Calculated properties

Experimentally, bulk CdSe (zincblende, F-43m) has a band gap of 1.7 eV (300 K).
Task: estimate the HSE06@PBE result for the (110) surface of zinc-blende CdSe (space group F-43m) (8.7 Å film).
Answer: calculated smallest direct gap 2.099 eV

Q: What does DFT (PBE) give for the (100) surface of PdPtS2 (space group P2/m) (15.3 Å film) (remark: doubtful: the gap is so narrow that the bands may be crossed or inverted)?
A: The calculated smallest direct gap is 0.123 eV.